DFT results

Q: What does LDA give for Al2 Ir1 Mo1 Ru2 (I4mm) (remark: doubtful: it includes the strain energy of another functional's geometry)?
A: The energy of mixing from MoIr3Al2 and MoRu3Al2 in the P4/mmm structure is -22.75 meV/atom.